DFT results

We ran r2SCAN on TeO2 (Ima2) and found that its one-dimensional rms displacement of Te atoms at 298 K is 0.103 Å and its one-dimensional rms displacement of O atoms at 298 K is 0.149 Å.
When hexagonal Ca3Co(CN)3 (#176) (absolute temperature 300 K) is calculated with r2SCAN, the median group speed of heat-carrying modes in the direction of best heat conduction is 2.3 km/s and the median heat-carrier lifetime in the most thermally conductive direction is 3.7 ps.
When orthorhombic HfPdAu2 (#59) is calculated with r2SCAN, the EFG asymmetry parameter η at the Hf site is 0.84 and the electric field gradient Vzz at Pd is 7.30 ×10²¹ V/m².
When monoclinic BaSrIr (#11) is calculated with r2SCAN+rVV10, the heat of formation is -0.20 eV/atom.
We ran r2SCAN with HSE06 band edges on a P_Ge center in type-II clathrate Ge (8a site at x = 0.12, y = 0.12, z = 0.12, growth conditions giving the lowest defect formation energy) (remark: further charges may be stable) and found that its formation energy in the +1 charge state with the Fermi level at the valence band maximum is -1.04 eV and its formation energy in the 0 charge state with the Fermi level at the valence band maximum is 0.35 eV.
We ran r2SCAN+rVV10 shifted to the HSE06 gap on triclinic CsVSeS2 (#2) and found that its n∞ is 2.60, its high-frequency dielectric constant is 6.84, its refractive index at 589 nm is 3.23, its birefringence in the long-wavelength limit is 0.690, its birefringence Δn at 589 nm is 1.279 and its photon energy hν at the 1 per micron onset of direct absorption is 1.75 eV.
When tetragonal Ag3RuO4 (#91) is calculated with r2SCAN+SOC, the orbital contribution to the Ru magnetic moment with spins oriented along the c axis is -0.005 μ_B and the μ_orb of Ru (spins ∥ a) is -0.004 μ_B.
When orthorhombic La2PtAl (#38) is calculated with r2SCAN, the electric field gradient Vzz at Pt is -26.3 ×10²¹ V/m² and the EFG asymmetry parameter η at the Pt site is 0.67.
We ran r2SCAN+SOC on tetragonal FeCuP (#129) and found that its magnetocrystalline anisotropy constant is 0.25 MJ/m³ and its magnetocrystalline energy is 0.057 meV per magnetic atom.
We ran r2SCAN+rVV10 shifted to the HSE06 gap on monoclinic Li2LaPuSe4 (#10) and found that its refractive index (589 nm, nearly ⊥ bc plane) is 2.47 and its n(589 nm) at 10° from c is 2.67.
We ran r2SCAN on cubic Co7Ni9 (#221) and found that its stiffness matrix element C11 is 219 GPa, its stiffness matrix element C12 is 184 GPa and its stiffness matrix element C44 is 139 GPa.
When tetragonal Na4OsO5 (#79) is calculated with r2SCAN shifted to the HSE06 gap, the refractive index at 589 nm is 0.36.
When I-42m Zr3GeO8(101) on P63mc BeO(11-20) is calculated with r2SCAN+rVV10 with HSE06 band edges, the valence band lineup (Zr3GeO8 measured from BeO) is 0.06 eV and the conduction band lineup (Zr3GeO8 measured from BeO) is -3.81 eV.
We ran r2SCAN on La3AuO6 (P2/m) and found that its electric field gradient Vzz at Au is 18.3 ×10²¹ V/m², its EFG asymmetry parameter η at the Au site is 0.13, its absolute value of the nuclear quadrupole coupling constant of gold is 242 MHz and its highest Au NQR frequency is 121 MHz.
We ran r2SCAN on monoclinic BaSi2O5 (absolute temperature 300 K) and found that its lattice part of the thermal conductivity along c is 0.83 W/(m K).
We ran r2SCAN on monoclinic Bi2RuO5 (#14) and found that its Ru spin moment magnitude (with SOC) is 1.03 μ_B.
We ran r2SCAN+rVV10 shifted to the HSE06 gap on monoclinic Cs3TlNp2Se6 (#12) and found that its photon energy hν at the 10 per micron onset of direct absorption is 2.77 eV.
When the Mössbauer signal from 189Os nuclei in tetragonal Zr2OsSi2 (#127) is calculated with r2SCAN, the Os Mössbauer isomer shift with respect to the ¹⁸⁹Ir source is 0.11 mm/s, the e²qQ for Os is 0.11 mm/s, the electric field gradient Vzz at Os is 0.152 ×10²¹ V/m² and the EFG asymmetry parameter η at the Os site is 0.00.
When the junction between In0.5Al0.5As0.1875P0.8125 and In0.1875Al0.8125P0.875Sb0.125 on GaAs(001) is calculated with HSE06+SOC (remark: the electron barrier from the first layer into the second and hole barrier from the first layer into the second missed their lab checks), the conduction band lineup (In0.1875Al0.8125P0.875Sb0.125 measured from In0.5Al0.5As0.1875P0.8125) is -0.154 eV.
We ran r2SCAN with HSE06 band edges on a W_Ta center in 1:2 ordered perovskite Ba3MgTa2O9 (remark: further charges may be stable) and found that its free-to-bound emission linewidth at 300 K (hole capture in charge state 0) is 0.68 eV.
We ran r2SCAN+SOC on rhombohedral Ta2Mn3Co (#166) and found that its orbital contribution to the Mn magnetic moment with spins oriented along the c axis is -0.004 μ_B, its μ_orb of Ta (spins ∥ a) is -0.029 μ_B and its μ_orb of Mn (spins ∥ a) is 0.004 μ_B.
We ran r2SCAN on SrIrAl3 (Imma) and found that its electric field gradient Vzz at Ir is -9.71 ×10²¹ V/m², its EFG asymmetry parameter η at the Ir site is 0.58, its absolute value of the nuclear quadrupole coupling constant of iridium is 192 MHz and its highest Ir NQR frequency is 101 MHz.
When tetragonal Ir2VAl (#123) is calculated with r2SCAN, the electric field gradient Vzz at Ir is 15.9 ×10²¹ V/m², the EFG asymmetry parameter η at the Ir site is 0.01, the absolute value of the nuclear quadrupole coupling constant of iridium is 313 MHz and the highest Ir NQR frequency is 156 MHz.
We ran r2SCAN on In13Te87 glass and found that its static relative permittivity is 28.702.
We ran r2SCAN+rVV10 with HSE06 band edges on a Ta2AlC (0001) contact on MgIn2S4 (100) (remark: this method failed a lab check: a barrier's change between two metals on one substrate) and found that its φBn is -0.06 eV and its φBp is 2.79 eV.
We ran r2SCAN+rVV10 on single-layer SnS on a 1T-TaSe2 electrode and found that its E_vac(with sheet) − E_vac(without sheet) is -0.392 eV.
When rhombohedral AgBi2RuO6 (#146) is calculated with r2SCAN, the one-dimensional rms displacement of Ag atoms at 298 K is 0.145 Å, the one-dimensional rms displacement of Bi atoms at 298 K is 0.100 Å, the one-dimensional rms displacement of Ru atoms at 298 K is 0.082 Å and the one-dimensional rms displacement of O atoms at 298 K is 0.111 Å.
When Ba4MnAs4 (P42/nmc) is calculated with r2SCAN+SOC, the orbital contribution to the Mn magnetic moment with spins oriented along the c axis is 0.023 μ_B, the orbital contribution to the As magnetic moment with spins oriented along the c axis is 0.018 μ_B, the μ_orb of Mn (spins ∥ a) is 0.015 μ_B and the μ_orb of As (spins ∥ a) is 0.010 μ_B.
We ran r2SCAN+SOC on tetragonal LaAgTiO4 (#129) and found that its Seebeck coefficient along a at zero doping and T = 900 K is -491 μV K⁻¹ and its intrinsic Seebeck coefficient along the c axis at 900 K is -868 μV K⁻¹.
We ran r2SCAN on orthorhombic Sc3CuZn (#63) and found that its stiffness matrix element C13 is 41.7 GPa.
When orthorhombic V3WIr4 (#47) is calculated with r2SCAN, the electric field gradient Vzz at W is 1.85 ×10²¹ V/m² and the EFG asymmetry parameter η at the W site is 0.22.
When a Mn_Ge center in tetragonal GeO2 (optimal growth conditions for forming the defect) is calculated with r2SCAN with HSE06 band edges, the midgap formation energy is 0.05 eV.